Simulation summary

tetragonal ScRuC2 in P4/nmm, no. 129; PBEsol+DMFT; largest persistent d-electron local moment in the paramagnet: 0.142 μ_B; max. d-shell μ_inst: 1.530 μ_B; ratio of the quasiparticle effective mass to the band mass: 1.126
monoclinic HfTiGe2O8 in P2, no. 3, neutral O vacancy defect (site 3 of 4), 24 atoms/cell; B3LYP; calculated max. energy gap near EF: 3.556 eV; calculated HOMO-LUMO energy gap ΔEHL: 3.556 eV
monoclinic CsVP2S7 in C2, no. 5, neutral antisite S on the P sublattice, supercell size: 33 atoms, reference: pure elements; r2SCAN+D3(BJ) (remark: doubtful: it includes the strain energy of another functional's geometry); E_form: 2.79 eV
monoclinic Ta3Nb8 in C2/m, no. 12, (001)-oriented surface, 12.4 Å thick film; PET-OMat-S (machine-learned potential); surface energy σ: 2.34 J/m²
orthorhombic TaNi5 in Cmmm, no. 65, (100)-oriented surface, 3.6 Å thick film; vdW-DF3-opt1 (remark: doubtful: it includes the strain energy of another functional's geometry); surface energy σ: 2.77 J/m²
scandium thiophosphate, substitutional Ti impurity at the Sc site in a sheet, site fraction 1/6; PBEsol; VBM depth below vacuum: 5.00 eV
monoclinic MgPd2Ag6 in C2/m, no. 12, (001)-oriented surface, 18.0 Å thick film; MACE-MPA-0 (machine-learned potential); surface energy σ: 0.92 J/m²
trigonal Zr2TaNbTe8 in P-3m1, no. 164, neutral antisite Nb on the Zr sublattice, 36 atoms/cell; optB88-vdW; DOS within ~0.4 eV of EF: 0.549 states/eV per atom
Co2PtNi in I4/mmm, neutral Pt vacancy, 36-atom cell; PBEsol; DOS within ~0.4 eV of EF: 1.197 states/eV per atom; spin polarization near EF: -64.82 %; total spin magnetic moment of the cell: 41.17 μ_B; largest local spin magnetic moment μ_spin: 1.849 μ_B
rhombohedral K4CdBi2 in R-3m, no. 166; N12-SX; calculated energy band gap: 0.84 eV
cubic Fe13Ge3 in Pm-3m, no. 221, substitutional W impurity at the Fe site (site 2 of 4), site fraction 1/26; PBEsol; energy of substitution: -0.26 eV
tetragonal ErAu4 in I4/m, no. 87, (110)-oriented surface, 4.7 Å thick film; PBEsol; surface energy σ: 1.12 J/m²